Crystal	Space group	Method	Mean atomic volume [Å^3/atom]
F4NpO2U	Pmc2_1	r²SCAN+rVV10	12.0
TiNb2O3 (titanium niobium oxide)	Imma	r²SCAN+U	12.1